Crystal, Space group, Method, Result
As2Pd8Te, C2/m, r2SCAN, shortest Pd–As bond length 2.44 Å; shortest Pd–Te bond length 2.73 Å
CdO6Pb2U, P21/c, r2SCAN, shortest U–O bond length 2.01 Å; shortest Cd–O bond length 2.29 Å; shortest Pb–O bond length 2.40 Å
AgAl2Zn4, R-3m, r2SCAN, shortest Zn–Al bond length 2.63 Å; smallest zinc–zinc separation d_min 2.70 Å; shortest Ag–Zn bond length 2.78 Å
Ga2GeLaPt, I4mm, r2SCAN, shortest Pt–Ge bond length 2.44 Å; shortest Pt–Ga bond length 2.48 Å; shortest La–Ge bond length 3.20 Å
C6H8CaN2O8S2, P-1, r2SCAN+rVV10, shortest O–H bond length 0.97 Å; shortest C–O bond length 1.25 Å; shortest C–N bond length 1.31 Å; shortest C–S bond length 1.72 Å; shortest Ca–O bond length 2.32 Å
Ti13Zr3, Amm2, r2SCAN, smallest titanium–titanium separation d_min 2.81 Å; shortest Zr–Ti bond length 2.89 Å; smallest zirconium–zirconium separation d_min 2.95 Å
AgAsSe2, P3m1, r2SCAN+rVV10, shortest As–Se bond length 2.34 Å; shortest Ag–Se bond length 2.62 Å
C26H42Cl4N4O, P1, r2SCAN+rVV10, shortest H–O bond length 0.98 Å; shortest H–N bond length 1.05 Å; shortest C–H bond length 1.08 Å; smallest carbon–carbon separation d_min 1.38 Å; shortest H–Cl bond length 1.97 Å